Calculated properties

r2SCAN+rVV10 run on TlGaS (No. 157) finished: modulus of rigidity = 16 GPa, Young's modulus = 43 GPa